DFT results

Task: estimate the r2SCAN result for TiNb2Si6 (C222).
Answer: stiffness coefficient c44 126 GPa, stiffness coefficient c55 128 GPa and stiffness coefficient c66 150 GPa

Task: estimate the r²SCAN+U result for Ra2BiFeO6 (Fm-3m).
Answer: ΔE_f -2.09 eV per atom

Task: estimate the r2SCAN result for PaRhIn5 (P4/mmm).
Answer: total magnetic moment per atom 0.00 μ_B/atom

Q: What does r²SCAN+rVV10 shifted to the HSE06 gap give for silver antimony selenide (C2/c)?
A: The long-wavelength limit of the optical refractive index n_∞ is 3.92, the ε_∞ is 15.4, the n(589 nm) is 5.51, the optical birefringence (λ → ∞) is 0.681, the birefringence Δn at 589 nm is 2.345 and the E_onset (direct absorption, α = 1/μm) is 1.50 eV.